1. rhodium vanadate in P2/c: r²SCAN volume 10.2 Å³/atom
2. RaAg₂SnTe₄ in C222₁: r2SCAN+rVV10 density 6.40 g/cm³, energy above competing phases 26 meV/atom, cohesive energy 3.30 eV/atom
3. monoclinic CuMnO₂: GGA-PBE formation energy -1.20 eV/atom
4. K₂Al₂As₂O₇ in P-3m1: r²SCAN volume 16.1 Å³/atom
5. arsenopyrite-type FeSbS: GGA-PBE net magnetic moment 0.00 μB/atom
6. BaCaThO4 in Pmc21: r²SCAN density 6.54 g/cm³, cohesive energy 6.49 eV/atom
7. MgZn₂S₃ in Imm2: r²SCAN net magnetic moment 0.00 μB/atom
8. Li2SrTe2 in P-3m1: r²SCAN electronic permittivity by r2SCAN 4.99